Simulation summary

At the HSE06 level, NiHfS2 (P-3m1) shows a calculated least direct gap of 1.34 eV. At the HSE06 level, iron pyrite (FeS2) shows a calculated least direct gap of 2.18 eV. At the HSE06 level, B2Li2O10Si3 (I-42d, tetragonal) shows a calculated least direct gap of 8.35 eV. According to HSE06, Al4P2S3 (Cmc2_1, orthorhombic) has a calculated least direct gap of 3.91 eV, a density of 2.26 g/cm³ and an energy above competing phases of 14 meV/atom.